{"compound": "gas-phase dissociative ionization e⁻ + SiCl(OMe) → SiCl + OCH3⁺ (rearranged) + 2 e⁻", "method": "PBE0-D3(BJ)//ωB97X-D3(BJ)", "remark": "not checked against measurements", "thermodynamic energy threshold E_thr at 0 K [eV]": 11.92}
{"compound": "reaction Mo(CH2CHCH2)Cp(CO)* → MoCp(CO)* + CH2CHCH2* on Mo(111)", "method": "harmonic transition-state theory on RPBE//rev-vdW-DF2", "remark": "further bonds break past the saddle", "log10 of the rate constant of the forward reaction in s⁻¹ at 200 °C": 10.1, "log10 of the rate constant of the forward reaction in s⁻¹ at 300 °C": 10.7, "log10 of the rate constant of the forward reaction in s⁻¹ at 400 °C": 11.2, "log10 of the reverse rate coefficient in s⁻¹ per surface site at 300 °C, for unit coverages of the reacting species": 4.6}